{"formula": "In4SbP3", "sg": "I-42m", "xc": "r2SCAN+rVV10", "enthalpy of formation [eV/atom]": -0.3}
{"formula": "RbMg6(BF4)F12", "sg": "C2/m", "xc": "r²SCAN", "enthalpy of formation [eV/atom]": -3.7}
{"formula": "ScTc", "sg": "Pm-3m, no. 221", "xc": "r²SCAN", "enthalpy of formation [eV/atom]": 0.0}
{"formula": "Rb8Na2LiInAl4F24", "sg": "P4/mmm, no. 123", "xc": "r²SCAN", "enthalpy of formation [eV/atom]": -3.4}
{"formula": "Y2Sc2SnSiO", "sg": "P4/nmm, no. 129", "xc": "r²SCAN", "enthalpy of formation [eV/atom]": -1.5}
{"formula": "Tl3YO6", "sg": "Ia-3", "xc": "r²SCAN", "enthalpy of formation [eV/atom]": -1.5}
{"formula": "MgZnTeSe", "sg": "R3m, no. 160", "xc": "HSE06", "enthalpy of formation [eV/atom]": -1.0}
{"formula": "WPt8Cu", "sg": "I4/mmm, no. 139", "xc": "r²SCAN", "enthalpy of formation [eV/atom]": -0.2}